First-principles data

Li1 Na1 Nb2 O6 (R3), ε_[0001] = -3%, uniaxial by PBE => m$_{h}$* (harmonic average over directions) 2.931 mₑ, energy difference ΔE with respect to the unstrained lattice 5.837 meV/atom, stress along the uniaxial loading direction (positive for tension) -5.050 GPa